Calculated properties

| Formula | Case | Theory | Remark | Result |
|---|---|---|---|---|
| gaseous Rh(C2H4)2 | name: bis(ethylene)rhodium | PBE0-D3(BJ)//ωB97X-D3(BJ) | not checked against measurements; a ground state's spin is unsure | first adiabatic ionization energy 6.88 eV |
| gaseous GaI | name: gallium monoiodide | CCSD(T)//ωB97X-D3(BJ) | not checked against measurements; the ion may have a lower form | first adiabatic ionization energy 9.09 eV |
| gaseous BMe(NMe2)2 | name: bis(dimethylamino)(methyl)borane | PBE0-D3(BJ)//ωB97X-D3(BJ) | not checked against measurements | first adiabatic ionization energy 7.36 eV |
| gaseous NF2Br | name: bromodifluoroamine | CCSD(T)//ωB97X-D3(BJ) | not checked against measurements | first adiabatic ionization energy 10.96 eV; vertical first electron affinity 0.45 eV; adiabatic electron affinity (optimised anion fragmented but still loosely held together) 2.40 eV |
| gaseous ZrF3(OH2) | name: aquatrifluorozirconium | ωB97M-V//ωB97X-D3(BJ) | not checked against measurements | first adiabatic ionization energy 6.24 eV |
| gaseous ZrCl(OEt) | name: chloro(ethoxo)zirconium | r2SCAN-D4//ωB97X-D3(BJ) | not checked against measurements; a ground state's spin is unsure | first adiabatic ionization energy 6.32 eV; vertical first electron affinity 0.75 eV; EA_adiab 0.87 eV |
| gaseous TaO2H | name: hydridodioxotantalum | B2GP-PLYP-D3(BJ)//ωB97X-D3(BJ) | not checked against measurements | adiabatic ionization energy (rearranged cation) 8.00 eV; vertical first electron affinity 1.97 eV; EA_adiab 2.12 eV; vertical electron detachment energy of the anion 2.29 eV |
| gaseous CHF2 | name: difluoromethyl radical | CCSD(T)//ωB97X-D3(BJ) | - | first adiabatic ionization energy 8.67 eV; EA_adiab 0.71 eV |
| gaseous CoCl2(NMe3) | name: dichloro(trimethylamine)cobalt | B2GP-PLYP-D3(BJ)//ωB97X-D3(BJ) | not checked against measurements; a ground state's spin is unsure | adiabatic ionization energy (cation is a weakly bound complex of fragments) 8.87 eV |
| gaseous CHI2 | name: diiodomethyl radical | r2SCAN-D4//ωB97X-D3(BJ) | - | first adiabatic ionization energy 7.80 eV |
| gaseous TaCl4(NHtBu) | name: (tert-butylamido)tetrachlorotantalum | ωB97M-V//ωB97X-D3(BJ) | not checked against measurements; the ion is at best metastable | first adiabatic ionization energy 8.68 eV |
| gaseous CNMe | name: methyl isocyanide | r2SCAN-D4//ωB97X-D3(BJ) | - | first adiabatic ionization energy 11.06 eV |
| gaseous SiHClI2 | name: chlorodiiodosilane | B2GP-PLYP-D3(BJ)//ωB97X-D3(BJ) | not checked against measurements | adiabatic ionization energy (rearranged cation) 9.30 eV; EA_adiab 1.25 eV; vertical electron detachment energy of the anion 2.55 eV |
| gaseous PH(OtBu) | name: (tert-butoxo)hydridophosphorus | ωB97M-V//ωB97X-D3(BJ) | not checked against measurements | first adiabatic ionization energy 7.28 eV |
| gaseous SI | name: sulfur monoiodide | PBE0-D3(BJ)//ωB97X-D3(BJ) | - | first adiabatic ionization energy 8.97 eV |
| gaseous Ge(SiCl3)Cl2 | name: dichloro(trichlorosilyl)germanium | ωB97M-V//ωB97X-D3(BJ) | not checked against measurements | first adiabatic ionization energy 7.73 eV |
| gaseous TiF2Cl2 | name: dichlorodifluorotitanium | ωB97M-V//ωB97X-D3(BJ) | not checked against measurements | first adiabatic ionization energy 11.59 eV; vertical first electron affinity 1.89 eV; EA_adiab 2.67 eV; vertical electron detachment energy of the anion 3.32 eV |
| gaseous C2H | name: ethynyl radical | PBE0-D3(BJ)//ωB97X-D3(BJ) | - | first adiabatic ionization energy 11.42 eV |
| gaseous CF2BrCFBr | - | ωB97M-V//ωB97X-D3(BJ) | not checked against measurements | first adiabatic ionization energy 8.42 eV |
| gaseous YF3 | name: yttrium trifluoride | B2GP-PLYP-D3(BJ)//ωB97X-D3(BJ) | this method's mean absolute error is over its lab check's limit | first adiabatic ionization energy 12.53 eV |
| gaseous GeCl3I | name: trichloroiodogermane | r2SCAN-D4//ωB97X-D3(BJ) | not checked against measurements | first adiabatic ionization energy 9.76 eV; EA_adiab 2.42 eV |
| gaseous MoMeF4 | name: tetrafluoro(methyl)molybdenum | CCSD(T)//ωB97X-D3(BJ) | not checked against measurements; a ground state's spin is unsure | first adiabatic ionization energy 9.30 eV |
| gaseous ZrF | name: zirconium monofluoride | CCSD(T)//ωB97X-D3(BJ) | not checked against measurements; a ground state's spin is unsure | first adiabatic ionization energy 6.90 eV; vertical first electron affinity 0.72 eV; EA_adiab 0.78 eV |
| gaseous CF4 | name: carbon tetrafluoride | PBE0-D3(BJ)//ωB97X-D3(BJ) | not checked against measurements | adiabatic ionization energy (cation is a weakly bound complex of fragments) 14.32 eV |
| gaseous RhH2F | name: fluorodihydridorhodium | CCSD(T)//ωB97X-D3(BJ) | not checked against measurements; a species has a lower, rearranged form; a ground state's spin is unsure | adiabatic ionization energy (rearranged cation) 9.47 eV |
| gaseous SbHI | name: hydridoiodoantimony | ωB97M-V//ωB97X-D3(BJ) | not checked against measurements | first adiabatic ionization energy 8.16 eV |
| gaseous Rh(CO)(PH3) | name: carbonyl(phosphine)rhodium | PBE0-D3(BJ)//ωB97X-D3(BJ) | not checked against measurements; a ground state's spin is unsure | first adiabatic ionization energy 7.00 eV |
| gaseous CHClI2 | name: chlorodiiodomethane | ωB97M-V//ωB97X-D3(BJ) | not checked against measurements | adiabatic ionization energy (rearranged cation) 9.19 eV; vertical first electron affinity 0.50 eV; adiabatic electron affinity (optimised anion fragmented but still loosely held together) 1.51 eV |
| gaseous RuO2H2 | name: dihydridodioxoruthenium | PBE0-D3(BJ)//ωB97X-D3(BJ) | not checked against measurements | adiabatic ionization energy (rearranged cation) 10.14 eV; vertical first electron affinity 1.58 eV; EA_adiab 2.10 eV; vertical electron detachment energy of the anion 2.42 eV |
| gaseous CFCl2Br | name: bromodichlorofluoromethane | PBE0-D3(BJ)//ωB97X-D3(BJ) | not checked against measurements | adiabatic ionization energy (cation is a weakly bound complex of fragments) 10.42 eV; EA_adiab 1.34 eV; vertical electron detachment energy of the anion 2.92 eV |
| gaseous LaCl(NEtMe) | name: chloro(ethylmethylamido)lanthanum | ωB97M-V//ωB97X-D3(BJ) | not checked against measurements | first adiabatic ionization energy 4.98 eV |
| gaseous AsI3 | name: arsenic triiodide | r2SCAN-D4//ωB97X-D3(BJ) | not checked against measurements | first adiabatic ionization energy 8.73 eV; EA_adiab 2.38 eV |